Task: estimate the optB88-vdW//rev-vdW-DF2 result for SiH₂I₂* → SiHI₂* + H* on the Si-terminated Mo₅Si₃(110) surface (remark: the same calculation in rev-vdW-DF2 missed its lab check; it probably has a faster way to split; further bonds break past the saddle).
Answer: activation barrier from the adsorbed reactant 0.89 eV and energy of the transition state relative to the gas-phase reactant -1.10 eV

Task: estimate the optB88-vdW//rev-vdW-DF2 result for the reaction Cu(hfac)(vtms)* → Cu(CF3C(O)CC(CF3)O)(vtms)* + H* on Al-terminated θ-CuAl2(001) precovered with 1.6 hfac per nm² (1.83 nm² cell, hfac: hexafluoroacetylacetonate, vtms: vinyltrimethylsilane, SiC5H12) (remark: the same calculation in rev-vdW-DF2 missed its lab check on clean surfaces' barriers; the surface itself rearranges; the layer rearranges into a higher form than its reference, and a lower one may exist).
Answer: activation barrier from the adsorbed reactant 2.36 eV and energy of the transition state relative to the gas-phase reactant -0.63 eV